Computed values

Calculations on cubic Zn2AgAl in F-43m, no. 216 (at the lattice parameters of Li2AgAl) with DFT-PBE yield an average DOS within approximately ±0.2 eV of the Fermi level of 0.376 states/eV per atom, an average Fermi velocity of 12.12 10⁵ m/s, a direction-averaged ωp of 9.548 eV and a direction-averaged ρλ of 6.624 10⁻¹⁶ Ω m².
With DFT (LDA), we obtain for Co3NiGe4 in R3 (+1.6% biaxial strain in the (0001) plane) (remark: doubtful: the k-mesh, or the interpolation on it, may be too coarse) an average DOS within approximately ±0.2 eV of the Fermi level of 0.428 states/eV per atom.
With DFT-PBE, we obtain for a sheet of HfZrSe2Te2 (+2% uniaxial strain along a shortest lattice vector) an average DOS within approximately ±0.2 eV of the Fermi level of 0.144 states/eV per atom, a total energy per atom referenced to zero strain of 2.173 meV/atom and a uniaxial stress as force per unit width (positive for tension) of 0.774 N/m.
With DFT-PBE, we obtain for rhombohedral Cd2BiCl in R-3m, no. 166 an average DOS within approximately ±0.2 eV of the Fermi level of 0.326 states/eV per atom and an average Fermi velocity of 6.851 10⁵ m/s.
Calculations on Ti3Nb3SnSb in R3 with DFT (r2SCAN) yield an average DOS within approximately ±0.2 eV of the Fermi level of 1.274 states/eV per atom.
Calculations on Li4AgCuBi2 in R3m with DFT (LDA) yield an average DOS within approximately ±0.2 eV of the Fermi level of 0.057 states/eV per atom.
Calculations on tetragonal Ba2FeMoSe6 in I4/m, no. 87 (external pressure of 4.5 GPa) with DFT (LDA) (remark: doubtful) yield an average DOS within approximately ±0.2 eV of the Fermi level of 0.617 states/eV per atom, a DOS spin polarization near EF of -57.57 % and a max. atomic spin moment ms of 2.216 Bohr magnetons.
With LDA+SOC, we obtain for hexagonal Fe7Co in P-6m2, no. 187 (external pressure of 4 GPa) an average DOS within approximately ±0.2 eV of the Fermi level of 1.186 states/eV per atom.
Calculations on a freestanding sheet of WMo2ReSe8 (at the lattice parameters of WMo2ReS8) with DFT-PBEsol yield an average DOS within approximately ±0.2 eV of the Fermi level of 0.466 states/eV per atom.
Calculations on trigonal NbTa2 in P-3m1, no. 164 with DFT-PBEsol yield an average DOS within approximately ±0.2 eV of the Fermi level of 1.298 states/eV per atom.
Calculations on tetragonal CoPt3Ni2Si3 in I-4m2, no. 119 with AM05 yield an average DOS within approximately ±0.2 eV of the Fermi level of 0.757 states/eV per atom, a DOS spin polarization near EF of -5.13 % and a max. atomic spin moment ms of 0.221 Bohr magnetons.
Calculations on monoclinic PdNi3Si4 in Pm, no. 6 (+0.75% equibiaxial strain in (001)) with DFT-PBE yield an average DOS within approximately ±0.2 eV of the Fermi level of 0.260 states/eV per atom.